B3 magnesium sulphide | PBEsol | energy per atom referenced to the P42/mnm structure: -19.83 meV atom⁻¹
wurtzite beryllia | RPA@r2SCAN | energy per atom referenced to the P42/mnm structure: -21.36 meV atom⁻¹
Zr2N [I41/amd] | LDA (remark: doubtful: it includes the strain energy of another functional's geometry) | energy per atom referenced to the P42/mnm structure: 3.46 meV atom⁻¹